Computed values

formula & case & method & remark & energy of the heaped or upright form less the flat-lying form [eV] \\
\hline
Ru_6 cluster on monolayer MoTe$_2$ & unreacted with the surface & r2SCAN+rVV10 & this method missed its lab check; rests on an intact structure that is metastable against reacting with the surface; its magnetic state differs between methods; the flat form isn't level & -1.32 \\
5-atom manganese nucleus on the clean ZrN(100) surface & unreacted with the surface & RPBE & the same calculation in r2SCAN+rVV10 missed its lab check; the program warned about an electronic state & -1.09 \\
a 5-atom Ru cluster on bare monoclinic WO3(001) & unreacted with the surface & rev-vdW-DF2 & the same calculation in r2SCAN+rVV10 missed its lab check; an atom lies within the surface; the flat form isn't level & -1.06 \\
Co_3/CH$_3$–Si(111) (one CH$_3$ on each top-layer Si atom) & unreacted with the surface & DFT (PBEsol) & the same calculation in r2SCAN+rVV10 missed its lab check; may include a change of the surface itself; an atom lies within the surface; the lowest form lies wholly beneath the top layer; the two forms lie at unlike depths, so it's no preference of shape; the flat form isn't level & 3.54 \\
5-atom tin nucleus on the clean GaAs(110) surface & unreacted with the surface & rev-vdW-DF2 & the same calculation in r2SCAN+rVV10 missed its lab check; the flat form isn't level & 0.25 \\
Nb2 supported on trimethylsilylated α-cristobalite SiO$_2$(101) with OSiMe3 and OH surface densities of 2.4 and 2.4 nm⁻², respectively & unreacted with the surface & HSE06+D3(BJ)//r2SCAN+rVV10 & the same calculation in r2SCAN+rVV10 missed its lab check; may include a change of the surface itself; an atom lies within the surface; rests on an intact structure that is metastable against reacting with the surface; the flat form isn't level & 0.17 \\
cluster of 4 Zn atoms on adsorbate-free Ge(100) in the p(2×2) buckled-dimer reconstruction & unreacted with the surface & HSE06+D3(BJ)//r2SCAN+rVV10 & the same calculation in r2SCAN+rVV10 missed its lab check; may include a change of the surface itself & 0.72 \\
a 6-atom In cluster on bare TiC(100) & unreacted with the surface & RPBE & the same calculation in r2SCAN+rVV10 missed its lab check; a larger cell may hold a lower, longer shape & 0.19 \\
Au_5 on hydroxylated monoclinic HfO$_2$($\bar{1}$11) (2.3 terminal, 2.3 bridging OH per nm²) & unreacted with the surface & r2SCAN+rVV10 & this method missed its lab check & 0.09 \\
4-atom Mn nanocluster on β-Si$_3$N$_4$(10$\bar{1}$0) whose surface holds 4.5 NH$_2$ and 4.5 NH per nm² & unreacted with the surface & rev-vdW-DF2 & the same calculation in r2SCAN+rVV10 missed its lab check; may include a change of the surface itself; its magnetic state differs between methods; the flat form isn't level & -0.36 \\
Au_4 cluster on monolayer MoSe$_2$ & unreacted with the surface & rev-vdW-DF2 & the same calculation in r2SCAN+rVV10 missed its lab check; the flat form isn't level & -0.86 \\
a 6-atom Zn cluster on bare GaN(10-10) & unreacted with the surface & r2SCAN+rVV10 & this method missed its lab check; a larger cell may hold a lower, longer shape & 0.48 \\